1. monoclinic ordered NaBiS1.5Te0.5 [#8], +1.6% uniaxial strain parallel to [100]: GLLB-SC electron effective mass m* 0.28 m0
2. CsCl-type CsI [Pm-3m]: MS2 electron effective mass m* 0.31 m0; vs expt.: electron mass = 0.42 m_e (CsCl type, band mass, not polaron mass)
3. In5GaAl2N8 [Cm], -3.6% biaxial strain in the (001) plane, other dimensions held: DFT-r2SCAN electron effective mass m* 0.15 m0
4. ilmenite-type MnGeO3 [#148], -1% uniaxial strain parallel to [0001]: DFT-PBEsol electron effective mass m* 0.31 m0
5. orthorhombic ordered Sc0.75In0.125Al0.125N [#47], +0.75% uniaxial strain parallel to [100]: DFT-PBE electron effective mass m* 0.27 m0
6. monoclinic B3V3N8 [#6]: DFT-PBE electron effective mass m* 1.02 m0
7. trigonal ordered Ba0.5Ca0.5ReH9 [#164]: DFT-PBE electron effective mass m* 1.56 m0
8. triclinic ScInSiGeO7 [#1], (001) plane strained biaxially by -2.4%: r2SCAN+D3(BJ)-ATM electron effective mass m* 0.45 m0
9. trigonal ordered Mg0.25Zn0.75O [#156], (0001) plane strained biaxially by -2.4%: RPBE (remark: doubtful: the differences between the cells may be largely numerical noise or rounding) electron effective mass m* 0.25 m0
10. rhombohedral PbSiCSe [#160], at 2 GPa: DFT-PBE (remark: doubtful) electron effective mass m* 0.15 m0
11. hexagonal MoSeTe [#187]: rVV10 electron effective mass m* 0.73 m0
12. monoclinic ordered GeS0.2Te0.8 [#8], (001) plane strained biaxially by +2.4%: GLLB-SC electron effective mass m* 0.25 m0
13. monoclinic Li5CuCl6 [#12]: revPBE+D3 electron effective mass m* 0.51 m0
14. orthorhombic ordered PbHf0.5Ti0.5O3 [#38]: DFT-PBE (remark: doubtful) electron effective mass m* 1.16 m0
15. trigonal Ga2AlPAs2 [#156]: DFT-PBEsol electron effective mass m* 0.07 m0
16. tetragonal HfSn3O8 [#111], at 6 GPa: SCAN electron effective mass m* 0.26 m0
17. orthorhombic ordered Cd0.4Zn0.6Se0.8Te0.2 [#44], (001) plane strained biaxially by -3%: DFT-PBE electron effective mass m* 0.06 m0
18. NaI [Fm-3m]: DFT-PBEsol electron effective mass m* 0.26 m0
19. PbSnO2, freestanding sheet, uniaxially strained in-plane by +0.5%, normal to a shortest lattice vector: DFT-PBE electron effective mass m* 0.51 m0
20. trigonal ordered Cd0.5Zn0.5S0.5Se0.5 [#156], fixed HgZnSSe cell: DFT-PBE electron effective mass m* 0.09 m0
21. cubic Rb2SiF6 [Fm-3m], +1% uniaxial strain along [001], other dimensions held: DFT-PBE electron effective mass m* 0.55 m0
22. trigonal TiSiC2 [#156], (0001) plane strained biaxially by -0.75%: r2SCAN+rVV10 electron effective mass m* 0.31 m0
23. tetragonal ordered Cd0.5Zn0.5Te [#115], (110) plane strained biaxially by +1.2%: DFT-r2SCAN electron effective mass m* 0.10 m0
24. Zr2Si3C5 [R3m]: DFT-r2SCAN electron effective mass m* 0.52 m0